r2SCAN run on WAs [I41md, tetragonal], (110) surface plane, 7.1 Å film finished: mean distance to the nearest neighbour = 2.499 Å, distance between the film's outermost nuclei = 6.210 Å, shortest distance between two atoms = 2.428 Å
r2SCAN run on Ca2Ni [Pnma], (010) surface, 5.9 Å film finished: mean distance to the nearest neighbour = 2.649 Å, distance between the film's outermost nuclei = 5.646 Å, shortest distance between two atoms = 2.280 Å
r2SCAN run on Ge3SeTe2 [P3m1, trigonal], (11-20) surface plane, 4.1 Å film finished: mean distance to the nearest neighbour = 2.660 Å, distance between the film's outermost nuclei = 2.061 Å, shortest distance between two atoms = 2.532 Å
r2SCAN run on Sc3Mo4 [I4/mmm, tetragonal], (101) surface plane, 9.4 Å film finished: mean distance to the nearest neighbour = 2.662 Å, distance between the film's outermost nuclei = 8.623 Å, shortest distance between two atoms = 2.416 Å
r2SCAN run on NbRu4CuAl4 [Amm2, orthorhombic], (010) surface plane, 6.3 Å film finished: mean distance to the nearest neighbour = 2.557 Å, distance between the film's outermost nuclei = 4.426 Å, shortest distance between two atoms = 2.515 Å
r2SCAN run on Mg4In3 [P63/m, hexagonal], (0001) surface plane, 5.3 Å film finished: mean distance to the nearest neighbour = 3.044 Å, distance between the film's outermost nuclei = 2.799 Å, shortest distance between two atoms = 3.034 Å
r2SCAN run on AuSn [P4/mmm, tetragonal], (110) surface plane, 19.5 Å film finished: mean distance to the nearest neighbour = 2.968 Å, distance between the film's outermost nuclei = 17.80 Å, shortest distance between two atoms = 2.913 Å
r2SCAN run on Nb8Ir [Fmmm, orthorhombic], (001) surface plane, 13.7 Å film finished: mean distance to the nearest neighbour = 2.764 Å, distance between the film's outermost nuclei = 11.41 Å, shortest distance between two atoms = 2.738 Å
r2SCAN run on ordered Mg0.5Zn1.5Rh [P21/m, monoclinic], (010) surface plane, 8.1 Å film finished: mean distance to the nearest neighbour = 2.544 Å, distance between the film's outermost nuclei = 6.427 Å, shortest distance between two atoms = 2.482 Å
HSE06 run on MgZn5Se4Te2 [P31m], (10-10) surface, 12.4 Å film finished: mean distance to the nearest neighbour = 2.475 Å, distance between the film's outermost nuclei = 10.98 Å, shortest distance between two atoms = 2.381 Å
r²SCAN+rVV10 run on Ge2Te3 [R-3m, rhombohedral], free-standing 2D crystal, 2 layers finished: mean distance to the nearest neighbour = 2.813 Å
r2SCAN run on Ru2NiCuAl4 [I4mm], (100) surface, 8.0 Å film finished: mean distance to the nearest neighbour = 2.493 Å, distance between the film's outermost nuclei = 6.273 Å, shortest distance between two atoms = 2.409 Å
r2SCAN run on PdPtGe [P63mc], (10-10) surface, 10.6 Å film finished: mean distance to the nearest neighbour = 2.459 Å, distance between the film's outermost nuclei = 9.480 Å, shortest distance between two atoms = 2.348 Å
PBEsol run on TlSbF6 [C2/m, monoclinic], (100) surface plane, 3.8 Å film finished: mean distance to the nearest neighbour = 2.008 Å, distance between the film's outermost nuclei = 3.587 Å, shortest distance between two atoms = 1.885 Å
r2SCAN run on GaAl2C [P63/mmc], (10-10) surface, 13.2 Å film finished: mean distance to the nearest neighbour = 2.170 Å, distance between the film's outermost nuclei = 11.67 Å, shortest distance between two atoms = 1.977 Å
HSE06 run on AuInTe2 [I-42m, tetragonal], (001) surface plane, 6.9 Å film finished: mean distance to the nearest neighbour = 2.640 Å, distance between the film's outermost nuclei = 3.969 Å, shortest distance between two atoms = 2.568 Å
PBEsol run on BiMnSe3 [P21/m, monoclinic], (010) surface plane, 3.6 Å film finished: mean distance to the nearest neighbour = 2.473 Å, distance between the film's outermost nuclei = 2.550 Å, shortest distance between two atoms = 2.339 Å
PBEsol run on MoCo8 [I4/mmm, tetragonal], (100) surface plane, 14.9 Å film finished: mean distance to the nearest neighbour = 2.402 Å, distance between the film's outermost nuclei = 13.49 Å, shortest distance between two atoms = 2.313 Å
r2SCAN run on Ti5Ni7 [P-3m1, trigonal], (10-10) surface plane, 12.4 Å film finished: mean distance to the nearest neighbour = 2.426 Å, distance between the film's outermost nuclei = 11.21 Å, shortest distance between two atoms = 2.244 Å
r2SCAN run on BaB6 [Pm-3m, cubic], (311) surface plane, 3.8 Å film finished: mean distance to the nearest neighbour = 1.820 Å, distance between the film's outermost nuclei = 3.106 Å, shortest distance between two atoms = 1.527 Å
HSE06 run on double perovskite Ca2ScSbO6, (010) surface plane, 11.3 Å film finished: mean distance to the nearest neighbour = 2.023 Å, distance between the film's outermost nuclei = 10.36 Å, shortest distance between two atoms = 1.887 Å
r2SCAN run on LiRuO3 [Pnma, orthorhombic], (001) surface plane, 5.0 Å film finished: mean distance to the nearest neighbour = 1.860 Å, distance between the film's outermost nuclei = 4.234 Å, shortest distance between two atoms = 1.749 Å
PBEsol run on ZrTa2SiC4 [P3m1, trigonal], (11-20) surface plane, 6.7 Å film finished: mean distance to the nearest neighbour = 1.973 Å, distance between the film's outermost nuclei = 5.500 Å, shortest distance between two atoms = 1.804 Å
r2SCAN run on PdNi2P [Cmcm, orthorhombic], (001) surface plane, 9.7 Å film finished: mean distance to the nearest neighbour = 2.245 Å, distance between the film's outermost nuclei = 8.668 Å, shortest distance between two atoms = 2.146 Å